{"compound": "HfScAu8Zn2", "space_group": "#2", "method": "LDA", "remark": "doubtful: it includes the strain energy of another functional's geometry", "formation energy [eV atom⁻¹]": -0.44}
{"compound": "BaZnIn3", "space_group": "#107", "method": "r2SCAN+SOC", "formation energy [eV atom⁻¹]": -0.48}
{"compound": "CdZn3Se2Te2", "space_group": "P3m1", "method": "PET-MAD-S 1.6 (machine-learned potential)", "formation energy [eV atom⁻¹]": -0.66}
{"compound": "KInS", "space_group": "#62", "method": "rev-vdW-DF2", "remark": "doubtful: it includes the strain energy of another functional's geometry", "formation energy [eV atom⁻¹]": -0.66}